First-principles data

Q: What does PBEsol+SOC give for NpCu4Al8 in I4/mmm, no. 139 (remark: doubtful)?
A: The magnetic moment is 0.00 μB per atom.